compound  space group  case  method  remark  result
zinc-blende InP  F-43m  vacancy of In, charge 0, spin 1/2, about Cs symmetry, nucleus: In with 4 P at 2.56 to 2.57 Å, 4.36 Å from the atom with the most spin, mean of 2 alike  DD-PBE0 on HSE06 geometries  a lower, rearranged state exists; the state is in doubt  net spin on the atom (in its Voronoi cell) 0.021 electrons
monoclinic HfO2  P21/c, no. 14  Cr substitutional on Hf (CrHf), charge +2, spin 1, about C1 symmetry, nucleus: Hf with 7 O at 2.01 to 2.29 Å, 3.93 Å from the atom with the most spin  DFT-HSE06  a lower, rearranged state exists  net spin on the atom (in its Voronoi cell) -0.011 electrons; net p spin on the atom (in its PAW sphere) -0.001 electrons; net d spin on the atom (in its PAW sphere) -0.011 electrons